Simulation summary

a-TiO<sub>2</sub> (4.1 OH/nm²), reaction MoOF4 → MoOF3* + F*, in-plane cell area 1.46 nm², pressure of the gas 10 Pa by transition-state theory on optB88-vdW//r2SCAN+rVV10 (remark: r2SCAN+rVV10 missed its lab check on sticking probabilities; a lower path may exist; one patch of a glass that a learned potential made; with estimated vibrations) -> decadic logarithm of the rate coefficient in s⁻¹ for reaction out of the adsorbed state at 250 °C 7.1
amorphous indium gallium zinc oxide with an atomic ratio of In:Ga:Zn = 1:1:2, Zn atom (neighbours O at 1.98, 1.99 and 2.01 Å; H at 1.67 Å; nearest metal Zn at 2.73 Å; 1.67 Å from the defect) at an O vacancy holding one H (charge +1; as H on metal; the missing O was bonded to 1 In, 1 Ga and 2 Zn; nearest metals Zn at 1.9 Å, Zn at 1.9 Å, In at 2.3 Å, Ga at 2.9 Å and Ga at 3.6 Å) by r²SCAN (remark: such values missed their lab check; a learned potential made the glass) -> QCC C_Q for Zn-67 22.7 MHz, electric field gradient asymmetry parameter 0.28
W(110) (clean surface), reaction Zr(NMe2)4 → Zr(NMe2)3* + NMe2* (Zr(NMe2)4 = tetrakis(dimethylamido)zirconium) at a full inhibitor layer of acetic acid (bound by AcOH → C2H3O2* + ½ H2; 7.4 per nm²), in-plane cell area 1.48 nm², pressure of the gas 10 Pa by transition-state theory on r2SCAN+rVV10 (remark: not checked against measurements; from a constrained structure, not a true saddle; the final products' energy is unknown; the inhibitors move aside, over an unknown barrier; with estimated vibrations) -> log10 of the site-normalized net reaction rate in s⁻¹ at 150 °C, with competing channels neglected -71.8, log10 of the site-normalized net reaction rate in s⁻¹ at 250 °C, with competing channels neglected -59.4, log10 of the site-normalized net reaction rate in s⁻¹ at 350 °C, with competing channels neglected -50.9
gas-phase dissociative ionization e⁻ + InMeEt → InMe⁺ + C2H5 + 2 e⁻ by r2SCAN-D4//ωB97X-D3(BJ) (remark: not checked against measurements) -> thermochemical onset at 0 K 8.10 eV
polar Pca2₁ phase of ZrO<sub>2</sub> with 6.25 cat.% Al and compensating vacancies on 1.56% of O sites, film orientation (001), biaxial strain +2%, one Zr<sub>30</sub>Al<sub>2</sub>O<sub>63</sub> SQS, switching path: uniform, via Pbcm, oxygen through the cation planes by DFT-LDA (remark: not checked against measurements; the polar phase is strongly distorted) -> ΔE<sub>sw</sub> (switching barrier) 143.5 meV per formula unit, energy difference between the reversed and initial states at fixed dopant positions 14.8 meV per formula unit, c-axis spontaneous polarization, half the polarization change on switching 77.8 μC/cm2
isolated neutral Mn–Rb diatomic system, lowest potential curve found, separated-atom asymptote set to zero by scalar-relativistic MP2 (remark: not checked against measurements) -> interatomic potential at 0.35 Å 4272.3 eV, interatomic potential at 0.4 Å 2923.5 eV, interatomic potential at 0.45 Å 2079.9 eV, interatomic potential at 0.5 Å 1528.5 eV, interatomic potential at 0.6 Å 867.0 eV, interatomic potential at 0.7 Å 513.9 eV
Mo(NH)(OH)Cl* on the Mo/N-terminated β-Mo<sub>2</sub>N(001) surface by rev-vdW-DF2 -> net charge of the adsorbed species by Bader analysis -1.00 e, ΔΦ<sub>ads</sub> at an area of 1.08 nm² per adsorbate -0.01 eV, largest harmonic frequency of the adsorbed species 3606 cm^-1
the reaction C2H4* → 2 CH2* on Al-terminated Al3Ti(110) by harmonic transition-state theory on RPBE//rev-vdW-DF2 -> 300 °C reverse rate constant per site at unit coverages, log10(k/s⁻¹) 1.5, common logarithm of the reaction probability per molecule striking the surface from the gas at 300 °C -14.6
SiF(CH<sub>3</sub>)<sub>2</sub>(a) → SiFCH<sub>3</sub>(a) + CH<sub>3</sub>(a) on the iridium (111) surface by harmonic transition-state theory on RPBE//rev-vdW-DF2 -> log10 k<sub>f</sub>(200 °C) in s⁻¹ 7.2, log10 k<sub>f</sub>(300 °C) in s⁻¹ 8.1, log10 k<sub>f</sub>(400 °C) in s⁻¹ 8.6, 300 °C reverse rate constant per site at unit coverages, log10(k/s⁻¹) 4.3
gas-phase dissociative ionization e⁻ + GeHMeCl2 → GeHCl2⁺ + CH3 + 2 e⁻ by ωB97M-V//ωB97X-D3(BJ) (remark: not checked against measurements) -> thermochemical onset at 0 K 11.53 eV
ZrO<sub>2</sub> in the polar orthorhombic Pca2_1 phase, in-plane cell vectors of the polar phase's (001) plane scaled by 0% biaxial strain, own orientation of lowest energy by r2SCAN+rVV10 (remark: not checked against measurements) -> energy relative to the polar o-phase (Pca2_1) film 0.0 meV per formula unit
gaseous PH2(NHtBu)⁺, doublet, cation of: (tert-butylamino)phosphine by ωB97X-D3(BJ) -> ZPE 4.290 eV